Simulation summary

hydroxylated m-HfO2(-111) slab with 2.3 singly coordinated and 2.3 bridge-bonded OH groups per nm² of surface, C atom (in C5CrO5; bonded to O and Cr; C-O 1.14 Å, C-Cr 1.93 Å; one of 4 alike) of the adsorbed product of the step Cr(CO)6 → Cr(CO)5* + CO, 0.76 nm⁻² coverage; PBEsol ΔSCF on r2SCAN+rVV10 geometries (remark: not checked against measurements; the product may have lower forms; less sure, as electrons probably drifted into a level that the hole pulls down); ΔEB(C 1s) referenced to gas-phase Cr(CO)6 (C bonded to O and Cr) -1.24 eV